Calculated properties

Co(CO)2(NO) adsorbed on CoSi(100) exposing both Co and Si atoms was studied in rev-vdW-DF2 (remark: some starts fell apart, so it may be short-lived), where its d(Co–N) in the adsorbate equals 1.86 angstrom and its d(N–O) in the adsorbate equals 1.19 angstrom. Within r2SCAN+rVV10, layered hexagonal AlN doped with 8.33 cat% Sc, held flat (epitaxially strained to the (0001) plane of the wurtzite phase at +3% biaxial strain, single Al44Sc4N48 SQS) is found to have an effective coordination number around Al of 4.2, a mean bond length at Al sites of 1.904 angstrom, an effective coordination number around Sc of 4.7, a mean bond length at Sc sites of 2.058 angstrom, an effective coordination number around N of 4.2 and a mean bond length at N sites of 1.914 angstrom.